RhCo3Pt (R3m), (11-20) surface, 7.8-Å-thick slab
functional: DFT-PBEsol
electronic DOS in a window of about ±0.2 eV centered on the Fermi energy: 1.270 states/eV per atom
spin polarization around the Fermi energy: -32.41 %
maximum site-projected spin moment: 1.979 μ_B